With DFT (r2SCAN), we obtain for RhSbO4 in Cmmm, no. 65 a minimum antimony–oxygen bond distance d_min of 1.96 Å and a minimum rhodium–oxygen bond distance d_min of 2.02 Å.
Calculations on Rb3Cu2Br5Cl2 in I4/mmm with r2SCAN+rVV10 yield a minimum copper–chlorine bond distance d_min of 2.37 Å, a minimum copper–bromine bond distance d_min of 2.56 Å, a minimum rubidium–chlorine bond distance d_min of 3.23 Å and a minimum rubidium–bromine bond distance d_min of 3.45 Å.